Simulation summary

Crystal	Space group	Theory	Clamped-ion dielectric permittivity ε(∞)	RI	Birefringence magnitude	Below-gap reflectance	Electronic polarizability [Å³ per formula unit]
brannerite-type copper(II) metavanadate	#12	HSE06 hybrid DFT	5.13	2.26	0.190	0.150	13.7